1. Ca3ZnO4 (I-43m), compare: mixture: PBEsol against the same mixture relaxed again energy in PBEsol above the mixture of its competing phases 67 meV per atom
2. Ca6PtGa2 (P-62m, no. 189), compare: mixture: PBEsol against the same mixture relaxed again energy in PBEsol above the mixture of its competing phases 42 meV per atom
3. NbZnAl2 (P4/mmm, no. 123), compare: mixture: PBEsol against the same mixture relaxed again energy in PBEsol above the mixture of its competing phases 66 meV per atom
4. CsNi2Te3 (R-3m), compare: mixture: PBEsol against the same mixture relaxed again energy in PBEsol above the mixture of its competing phases 46 meV per atom
5. ZnHfO3 (R-3c, no. 167), compare: mixture: PBEsol against the same mixture relaxed again energy in PBEsol above the mixture of its competing phases 91 meV per atom
6. Ba5BeTa24O66 (P1, no. 1), compare: mixture: PBEsol against the same mixture relaxed again energy in PBEsol above the mixture of its competing phases 8 meV per atom
7. Li2Sr3B26 (Cmmm), compare: mixture: PBEsol against the same mixture relaxed again energy in PBEsol above the mixture of its competing phases 41 meV per atom
8. SrY2Sc2Si2S (P4/nmm, no. 129), compare: mixture: PBEsol against the same mixture relaxed again energy in PBEsol above the mixture of its competing phases 22 meV per atom
9. Si17O6N14 (P21), compare: mixture: PBEsol against the same mixture relaxed again energy in PBEsol above the mixture of its competing phases 29 meV per atom
10. Cu13Ta6Nb6O36 (C2/m), compare: mixture: PBEsol against the same mixture relaxed again energy in PBEsol above the mixture of its competing phases 63 meV per atom
11. V36Au12C25 (P31m, no. 157), compare: mixture: PBEsol against the same mixture relaxed again energy in PBEsol above the mixture of its competing phases -13 meV per atom
12. Ba4CuNiTi2O12 (Cm, no. 8), compare: mixture: PBEsol against the same mixture relaxed again energy in PBEsol above the mixture of its competing phases 35 meV per atom
13. Tl2Ag2HfTe4 (P42/mcm), compare: mixture: PBEsol against the same mixture relaxed again energy in PBEsol above the mixture of its competing phases 47 meV per atom
14. Ni2ZrSb (P6_3/mmc, no. 194), compare: mixture: PBEsol against the same mixture relaxed again energy in PBEsol above the mixture of its competing phases -14 meV per atom
15. ScMg2 (P-3m1), compare: mixture: PBEsol against the same mixture energy in PBEsol above the mixture of its competing phases 31 meV per atom
16. Sr5PtBi3 (P6_3/mcm, no. 193), compare: mixture: PBEsol against the same mixture relaxed again energy in PBEsol above the mixture of its competing phases 48 meV per atom
17. Hf4Pd7Zn4 (P-43m, no. 215), compare: mixture: PBEsol against the same mixture relaxed again energy in PBEsol above the mixture of its competing phases 92 meV per atom
18. half-Heusler TiFeSb, compare: mixture: PBEsol against the same mixture relaxed again energy in PBEsol above the mixture of its competing phases -62 meV per atom
19. TiNb10VB24 (P-6m2, no. 187), compare: mixture: PBEsol against the same mixture relaxed again energy in PBEsol above the mixture of its competing phases -12 meV per atom
20. Pt3SnBi2 (P6_3/mmc, no. 194), compare: mixture: PBEsol against the same mixture relaxed again energy in PBEsol above the mixture of its competing phases 24 meV per atom
21. Ta6In3C4 (P-6m2, no. 187), compare: mixture: PBEsol against the same mixture relaxed again energy in PBEsol above the mixture of its competing phases 21 meV per atom
22. La4CuSb4 (P-43m, no. 215), compare: mixture: PBEsol against the same mixture relaxed again energy in PBEsol above the mixture of its competing phases 14 meV per atom
23. C54 titanium digermanide (Fddd, no. 70), compare: mixture: PBEsol against the same mixture relaxed again energy in PBEsol above the mixture of its competing phases -60 meV per atom
24. MgZr2Nb2Al5 (R-3m, no. 166), compare: mixture: PBEsol against the same mixture relaxed again energy in PBEsol above the mixture of its competing phases 58 meV per atom